Computed values

[hybrid DFT (HSE06)] β-Si3N4 (P63/m), B on Si's site next to Ti on Si's site, charge 0, spin 1/2, about Cs symmetry, nucleus: N with 1 B at 1.63 Å, 1 Si at 1.78 Å and 1 Ti at 1.96 Å, with the most spin: ¹⁴N Fermi contact hyperfine constant = 26.6 MHz, ¹⁴N dipolar HFCC A_dip (A∥ = A_iso + 2A_dip) = 34.8 MHz, C_Q(¹⁴N) = 4.19 MHz, EFG asymmetry parameter η = 0.57, site spin magnetisation (Voronoi-cell integration) = 0.718 electrons, spin-up minus spin-down s occupation in the atom's PAW sphere = 0.019 electrons
[r2SCAN on HSE06 geometries] zinc blende BN, interstitial hydrogen adjacent to interstitial hydrogen, charge +1, spin 1/2, about C3v symmetry, nucleus: N with 4 B at 1.51 to 1.57 Å, 3.07 Å from the atom with the most spin, mean of 3 alike (remark: this charge is never the stable one; in a test radical the isotropic part was over 25% off the all-electron value): ¹⁴N Fermi contact hyperfine constant = 7.22 MHz, ¹⁴N dipolar HFCC A_dip (A∥ = A_iso + 2A_dip) = 0.88 MHz